Calculated properties

formula  space group  case  theory  Sb IS vs. InSb [mm/s]  Sb Mössbauer quadrupole coupling constant e²qQ [mm/s]  principal EFG component Vzz at the Sb site [×10²¹ V/m²]  (Vxx − Vyy)/Vzz at the Sb site
RbCaSbBr₆  P312  Sb-121 Moessbauer spectrometry  r2SCAN+rVV10  -9.86  0.21  -0.47  0.00